r2SCAN shifted to the HSE06 gap with spin–orbit coupling predicts that AgZnIrF6 (space group No. 163) has a refractive index n (λ → ∞) of 1.64, an ε_inf of 2.68, a n at 589 nm of 1.66, a long-wavelength refractive-index anisotropy of 0.031, a birefringence (λ = 589 nm) of 0.032 and an Abbe number of 39. r2SCAN shifted to the HSE06 gap predicts that EuCm3(PO4)4 (space group Cm) has a refractive index n (λ → ∞) of 1.79, an ε_inf of 3.20, a n at 589 nm of 1.84, a long-wavelength refractive-index anisotropy of 0.091, a birefringence (λ = 589 nm) of 0.108 and an Abbe number of 12. r2SCAN+rVV10 shifted to the HSE06 gap gives C6H12CuN4OS2 (space group No. 9) a refractive index n (λ → ∞) of 1.70, an ε_inf of 2.91, a n at 589 nm of 1.74, a long-wavelength refractive-index anisotropy of 0.168, a birefringence (λ = 589 nm) of 0.187 and an Abbe number of 31. r2SCAN+U shifted to the HSE06 gap predicts that NaUIBr4 (space group No. 12) has a refractive index n (λ → ∞) of 1.76, an ε_inf of 3.10, a n at 589 nm of 1.81, a long-wavelength refractive-index anisotropy of 0.058, a birefringence (λ = 589 nm) of 0.076 and an Abbe number of 18. r2SCAN shifted to the HSE06 gap gives Ba2VN3 (space group No. 64) a refractive index n (λ → ∞) of 2.53, an ε_inf of 6.42, a n at 589 nm of 2.78, a long-wavelength refractive-index anisotropy of 0.084, a birefringence (λ = 589 nm) of 0.051 and a direct absorption onset at α = 1 μm⁻¹ of 2.62 eV. r2SCAN+rVV10 shifted to the HSE06 gap predicts that PdN2O2 (space group No. 166) has a refractive index n (λ → ∞) of 2.29, an ε_inf of 5.24, a n at 589 nm of 2.45, a long-wavelength refractive-index anisotropy of 0.412, a birefringence (λ = 589 nm) of 0.521 and an Abbe number of 10. r2SCAN+rVV10 shifted to the HSE06 gap predicts that Na2PbAt4 (space group No. 65) has a refractive index n (λ → ∞) of 2.31, an ε_inf of 5.36, a n at 589 nm of 2.50, a long-wavelength refractive-index anisotropy of 0.015, a birefringence (λ = 589 nm) of 0.029 and an Abbe number of 8.9. r2SCAN+rVV10 shifted to the HSE06 gap gives CsBeCl3 (space group No. 12) a refractive index n (λ → ∞) of 1.66, an ε_inf of 2.74, a n at 589 nm of 1.67, a long-wavelength refractive-index anisotropy of 0.020, a birefringence (λ = 589 nm) of 0.021 and an Abbe number of 55. r2SCAN shifted to the HSE06 gap predicts that MnSc2ZrS6 (space group No. 146) has a refractive index n (λ → ∞) of 2.76, an ε_inf of 7.63, a n at 589 nm of 3.17, a long-wavelength refractive-index anisotropy of 0.031, a birefringence (λ = 589 nm) of 0.095 and a direct absorption onset at α = 1 μm⁻¹ of 2.40 eV. r2SCAN shifted to the HSE06 gap gives Eu2BrClF2 (space group No. 99) a refractive index n (λ → ∞) of 1.81, an ε_inf of 3.27, a n at 589 nm of 1.85, a long-wavelength refractive-index anisotropy of 0.042, a birefringence (λ = 589 nm) of 0.051 and an Abbe number of 26. r2SCAN shifted to the HSE06 gap predicts that Li3Y3ZrSe8 (space group No. 166) has a refractive index n (λ → ∞) of 2.55, an ε_inf of 6.51, a n at 589 nm of 2.85, a long-wavelength refractive-index anisotropy of 0.165, a birefringence (λ = 589 nm) of 0.278 and a direct absorption onset at α = 1 μm⁻¹ of 2.25 eV. r2SCAN+rVV10 shifted to the HSE06 gap gives PrH2Cl (space group R-3m) a refractive index n (λ → ∞) of 2.17, an ε_inf of 4.72, a n at 589 nm of 2.31, a long-wavelength refractive-index anisotropy of 0.201, a birefringence (λ = 589 nm) of 0.299 and a direct absorption onset at α = 1 μm⁻¹ of 2.72 eV.